When the reaction O-W(NtBu)2(NMe2)* + H2O → O-W(NtBu)(NHtBu)(NMe2)(OH)* (addition across a double bond; following O-H* + W(NtBu)2(NMe2)2 → O-W(NtBu)2(NMe2)* + HNMe2; the grafted W is bonded to one O of the surface) on α-cristobalite SiO₂(101) surface with 4.9 single silanol groups/nm² (1.63 nm² cell) is calculated with HSE06-D3(BJ)//r2SCAN+rVV10 (remark: not checked against measurements), the binding energy of the reactant to the surface (negative if bound) is -0.74 eV, the E_rxn of the product vs. separated reactants is -0.64 eV and the ΔE_r (separated reactants → product) at the best site found is -0.74 eV.
When the etch step (*N)2SiF2 + HCl(g) → (*N)SiClF2 + *NH (HCl breaking the Si-N back bond; once the site has reacted with 1 HF; the site also has a dative bond to *NH2) on β-Si3N4(0001) with 6.0 F and 6.0 NH per nm² (1.50 nm² cell) is calculated with RPBE//r2SCAN+rVV10 (remark: not checked against measurements), the adsorption energy ΔE_ads of the unreacted species (more negative = more strongly bound) is -0.03 eV.
We ran RPBE//r2SCAN+rVV10 on the reaction O-H* + TiCp(NMe2)3 → O-Ti(NMe2)3* + CpH (first ligand exchange) on hydroxylated anatase TiO₂(001) with 4.7×10¹⁴ cm⁻² terminal OH groups (1.28 nm² cell) (remark: not checked against measurements; charge probably enters the slab's conduction band, so it's sensitive to the k-mesh and method) and found that its E_ads of the unreacted molecule (negative = bound) is 0.36 eV.
When the etch step (*Ge)3Ge(OCH3) + HCl(g) → (*Ge)2GeCl(OCH3) + *GeH (HCl breaking the Ge-Ge back bond) on H-terminated Ge(111) with one H per top-layer Ge atom (1.25 nm² cell) is calculated with rev-vdW-DF2//r2SCAN+rVV10 (remark: not checked against measurements), the adsorption energy E_ads prior to reaction, with negative values for exothermic adsorption is -0.43 eV and the reaction energy with the separated reactants as the zero of energy is 0.22 eV.
When the reaction Ge2H6(g) → Ge2H5* + H* (dissociative adsorption; Ge2H5 goes to the Sn atom and H to the Ge atom) at neighbouring atoms of two dimers in one row (bare Ge and bare Sn) on 2×1 reconstruction of the clean Ge(001) surface (2.56 nm² cell) is calculated with HSE06-D3(BJ)//r2SCAN+rVV10 (remark: not checked against measurements), the E_ads of the unreacted molecule (negative = bound) is -0.78 eV and the reaction energy with the separated reactants as the zero of energy, to the product is -1.57 eV.
We ran r2SCAN+rVV10 on the reaction PH3(g) → PH2* + H* (dissociative adsorption; PH2 goes to the N atom and H to the In atom) at two bonded surface atoms (bare In and bare N) on clean InN(10-10) (1.61 nm² cell) (remark: not checked against measurements) and found that its E_ads of the unreacted molecule (negative = bound) is -1.21 eV and its reaction energy with the separated reactants as the zero of energy, to the product is -2.23 eV.
When the etch step (*C)Si(OH)3 + H2O(g) → *CH + Si(OH)4(g) (H2O breaking the last Si-C back bond; once the site has reacted with 2 H2O) on 4H-SiC(0001), with one H on each top Si atom (0.98 nm² cell) is calculated with HSE06-D3(BJ)//r2SCAN+rVV10 with a ωB97M-V cluster correction (remark: not checked against measurements; on the hexagonally stacked one of this polytype's two terraces), the adsorption energy ΔE_ads of the unreacted species (more negative = more strongly bound) is -0.53 eV.
We ran ωB97M-V//r2SCAN+rVV10 on the reaction O-H* + SiH3(NiPr2) → O-SiH3* + HNiPr2 (first ligand exchange) on hydroxylated monoclinic ZrO2(-111), with 2.3 terminal OH, 2.3 bridging OH and 2.3 H2O per nm² (1.33 nm² cell) (remark: not checked against measurements; other bonds change too) and found that its E_ads of the unreacted molecule (negative = bound) is -1.02 eV, its reaction energy from separated reactants to separated products is -0.35 eV, its reaction energy excluding product desorption (separated reactants to adsorbed products) is -1.35 eV and its energy required to desorb the gaseous product is 0.99 eV.